Simulation summary

formula  symmetry  theory  remark  ΔEf [eV atom⁻¹]
Ga1 In6 Mg2  #71  DFT-LDA  doubtful: it includes the strain energy of another functional's geometry  -0.04
RuNi4Al5  C2/m  SevenNet-l3i5 (machine-learned potential)  -  -0.70
Ge2 Pt1 Se2 Te2  #12  DFT-LDA  doubtful: it relaxed to a cell whose proportions differ from the given one's by over 8%  -0.26
Au1 Si1 Y1  #187  MS1  doubtful: it includes the strain energy of another functional's geometry  -0.89
In3 Ir2 Mg3 Pt1  #189  hybrid DFT (HSE06)  doubtful: it includes the strain energy of another functional's geometry  -0.46
Ge1 W1 Zr1  #62  SevenNet-0 (machine-learned potential)  doubtful: it relaxed to a cell whose proportions differ from the given one's by over 8%  -0.52
Ba3 Ca1 In4 Rh8  #166  DFT (r2SCAN)  -  -0.39
Cu1 P2 Pd7  #139  BEEF-vdW  doubtful: it includes the strain energy of another functional's geometry  -0.31
O6 Pb1 Ra1 Te1  #149  DFT (PBEsol)  -  -1.53
Ge3 Pb1 S1 Se1 Te2  #8  DFT-LDA  -  -0.20
La1 Ni4 Y2 Zn2  #12  SevenNet-0 (machine-learned potential)  -  -0.44
Ge1 Ni2 S4  #227  DFT (PBEsol)  -  -0.34